Calculated properties

TiCoAl (I4mm), (100) surface, 7.0 Å film / DFT-LDA (remark: doubtful: it includes the strain energy of another functional's geometry) / E_surf 2.66 J/m²
Ti₂GeO₆ (C222, No. 21) / GGA-PBEsol / calculated bandgap energy 3.75 eV
Pt₄In (100) (I4/m, No. 87), 12.5 Å film / GGA-PBEsol / electronic density of states near the Fermi level (within about 0.2 eV) 0.900 states/eV per atom
Zr₂Ni₂Ag (P4/mbm, No. 127) / PET-OMat-S (machine-learned potential) / shear modulus (VRH average) 43.89 GPa / isotropic Young's modulus in the Voigt–Reuss–Hill (VRH) scheme 118.1 GPa / elastic stiffness c11 176.6 GPa / elastic stiffness c12 90.59 GPa / elastic stiffness c13 112.8 GPa / elastic stiffness c33 159.4 GPa
Ag₂ClF₂ (001) (Fddd, No. 70), 4.7 Å film / r²SCAN / E_surf 0.31 J/m²
Hf2Zr2Nb3N7 (C2/m) / GGA-PBEsol (remark: without LO-TO splitting) / ω_max(Γ) 611 cm^-1
nickel diantimonide (NiSb₂) (Pa-3, No. 205), neutral Sb vacancy (V_Sb), 24-atom cell / PBEsol+DMFT / largest paramagnetic-state d-shell local moment at long times 0.045 Bohr magnetons / instantaneous d-shell moment (maximum over sites) 0.986 Bohr magnetons
NbTiS₂Se₂ (C2/m, No. 12) / HSE / electronic density of states near the Fermi level (within about 0.4 eV) 0.364 states/eV per atom